Computed values

## alpha-alumina, Cl–Hf complex (Cl_{O}–Hf_{Al}), charge +1, spin 1/2, about C1 symmetry, nucleus: Al with 6 O at 1.84 to 2.00 Å, 3.48 Å from the atom with the most spin
hybrid DFT (HSE06) results
remark: the isotropic part lacks core polarization
isotropic ²⁷Al hyperfine coupling a: 25.5 MHz
axial ²⁷Al hyperfine coupling b (A∥ = a + 2b): 1.50 MHz

## aluminum nitride, S–vacancy complex (S_{N}–V_{Al}), charge +1, spin 3/2, about Cs symmetry, nucleus: Al with 4 N at 1.88 to 1.90 Å, 1.88 Å from the atom with the most spin
hybrid DFT (HSE06) results
remark: the ground state is unsure; the isotropic part lacks core polarization
isotropic ²⁷Al hyperfine coupling a: -9.40 MHz
axial ²⁷Al hyperfine coupling b (A∥ = a + 2b): 0.29 MHz